According to r2SCAN+rVV10, C11H11FO2 [P2_1] has a mean atoms-in-molecules (AIM) charge on C of 0.20 e, a mean atoms-in-molecules (AIM) charge on H of 0.06 e, a mean atoms-in-molecules (AIM) charge on O of -1.07 e and a mean atoms-in-molecules (AIM) charge on F of -0.69 e.
At the DFT-r2SCAN level, VTiCAs [P-3m1] shows a wavelength of the dip in reflectivity of 430 nm and a reflectivity at the bottom of the spectral dip of 40 %.
According to DFT-r2SCAN, Ca2LaAg3 [P4/mmm] has a R at λ = 450 nm of 47 %, a R at λ = 550 nm of 56 %, a R at λ = 633 nm of 55 % and a R at λ = 650 nm of 58 %.
At the DFT-r2SCAN level, BaPdAu2In4 [R-3m] shows an elastic stiffness constant C11 of 88.2 GPa, an elastic stiffness constant C12 of 60.5 GPa, an elastic stiffness constant C13 of 43.0 GPa, an elastic stiffness constant C33 of 46.6 GPa, an elastic stiffness constant C44 of 7.2 GPa and an elastic stiffness constant C14 of 5.8 GPa.